Computed values

## beryllium telluride in F4̄3m, no. 216, (111)-oriented surface, outermost Te atom on the Te-terminated side of a relaxed Be/Te-terminated slab, 19.6 Å thick, 1×1 surface cell, interlayer spacing 2.45 Å at the cut
r2SCAN meta-GGA results
remark: may depend on the slab's thickness
outward displacement from the bulk site: 0.18 Å
lateral displacement from the bulk site: 0.00 Å
Bader charge: -1.18 e
shortest Te-Be distance: 2.501 Å
atomic magnetic moment: 0.00 μB

## Rh in Fm-3m, kink in the A step (close-packed, with a square microfacet) on the (111) surface, unreconstructed, from the vicinal (659) surface with kinks 9.3 Å apart and terraces 8.8 Å wide, mean over the Rh atoms with 10 neighbours within 3.20 Å
DFT (PBEsol) results
outward displacement from the bulk site (normal to the vicinal surface): 0.04 Å
mean change in its bond lengths from the bulk: 0.0 %
centre of its occupied d states (relative to the Fermi level): -2.68 eV

## SiO2 in P3121, (0001) surface, α-quartz structure, 16.2 Å slab, relaxed in the 1×1 cell, cut between atomic planes 0.54 Å apart, with O outermost on both sides, for the O atom 0.25 Å below the outermost atom
r2SCAN meta-GGA results
remark: the slab may have begun to change phase, so it may depend on the thickness; the clean faces are a reconstruction, which may need heat to form; may depend on the slab's thickness
outward displacement from the bulk site: 0.03 Å
lateral displacement from the bulk site: 1.21 Å
Bader charge: -1.62 e
shortest O-Si distance: 1.605 Å

## boron nitride in F4̄3m, no. 216, (111)-oriented surface, outermost N atom on the N-terminated side of a relaxed B/N-terminated slab, 18.8 Å thick, 1×1 surface cell, interlayer spacing 1.56 Å at the cut
r2SCAN meta-GGA results
remark: may depend on the slab's thickness; the slab has begun to turn into another phase
outward displacement from the bulk site: 0.88 Å
lateral displacement from the bulk site: 0.00 Å
Bader charge: -2.24 e
shortest N-B distance: 1.474 Å
atomic magnetic moment: 0.02 μB

## zirconium trialuminide in I4/mmm, no. 139, (001)-oriented surface, D023 structure, 17.2 Å slab, relaxed in the 1×1 cell, cut between atomic planes 2.14 Å apart, with 1 Al per cell outermost on one side and 2 Al per cell on the other, on the side cut with 2 Al per cell outermost, for the outermost Al atom
r2SCAN meta-GGA results
remark: r2SCAN probably overstates the clean faces' magnetism
outward displacement from the bulk site: -0.11 Å
lateral displacement from the bulk site: 0.00 Å
Bader charge: -0.10 e
shortest Al-Al distance: 2.828 Å
atomic magnetic moment: 0.01 μB

## IrO2 in P42/mnm, (100) surface, rutile-type structure, 18.0 Å slab, relaxed in the 1×1 cell, cut between atomic planes 0.53 Å apart, with O outermost on both sides, for the Ir atom 0.92 Å below the outermost atom
r2SCAN meta-GGA results
remark: r2SCAN probably overstates the clean faces' magnetism
outward displacement from the bulk site: 0.01 Å
lateral displacement from the bulk site: 0.05 Å
Bader charge: 1.69 e
shortest Ir-O distance: 1.931 Å
atomic magnetic moment: 0.48 μB

## elemental phosphorus in Cmce, no. 64, (010)-oriented surface, black-phosphorus-type structure, axes a < c < b, 16.0 Å slab, relaxed in the 1×1 cell, cut between atomic planes 3.22 Å apart, for the outermost P atom
r2SCAN+rVV10 results
outward displacement from the bulk site: 0.00 Å
lateral displacement from the bulk site: 0.00 Å
Bader charge: 0.00 e
shortest P-P distance: 2.208 Å

## BP in F-43m, (111) surface, 18.3 Å slab, relaxed in the 1×1 cell, cut between atomic planes 1.96 Å apart, with B outermost on one side and P on the other, on the side cut with B outermost, for the outermost B atom
r2SCAN meta-GGA results
remark: may depend on the slab's thickness
outward displacement from the bulk site: -0.22 Å
lateral displacement from the bulk site: 0.00 Å
Bader charge: 0.95 e
shortest B-P distance: 1.89 Å
atomic magnetic moment: 0.31 μB

## CoSi2 in Fm-3m, (210) surface, fluorite-type structure, 15.4 Å slab, relaxed in the 1×1 cell, cut between atomic planes 0.59 Å apart, with Co outermost on one side and Si on the other, on the side cut with Co outermost, for the Co atom 1.89 Å below the outermost atom
r2SCAN meta-GGA results
remark: r2SCAN probably overstates the clean faces' magnetism
outward displacement from the bulk site: 0.00 Å
lateral displacement from the bulk site: 0.05 Å
Bader charge: -1.00 e
shortest Co-Si distance: 2.299 Å

## tungsten silicide, surface step with line direction [11̄1] on the (110) plane, C11b-type, bulk-terminated one-layer-high step, vicinal (4 3 1̄), terrace width 13.7 Å, next-to-most-stable edge termination in PBEsol at mid-range chemical potentials, lowest-CN atom Si (CN = 5), Si-rich by 1 atom per step period, at the 7-fold-coordinated Si atom (cutoff 3.13 Å)
DFT (PBEsol) results
outward displacement from the bulk site (normal to the vicinal surface): -0.02 Å
mean change in its bond lengths from the bulk: -0.1 %

## cobalt monosilicide in P2₁3, no. 198, (100)-oriented surface, B20 structure, 17.5 Å slab, relaxed in the 1×1 cell, cut between atomic planes 1.28 Å apart, with Co and Si outermost on both sides, for the Co atom 0.03 Å below the outermost atom
r2SCAN meta-GGA results
remark: r2SCAN probably overstates the clean faces' magnetism
outward displacement from the bulk site: -0.08 Å
lateral displacement from the bulk site: 0.08 Å
Bader charge: -0.41 e
shortest Co-Si distance: 2.264 Å
atomic magnetic moment: 0.84 μB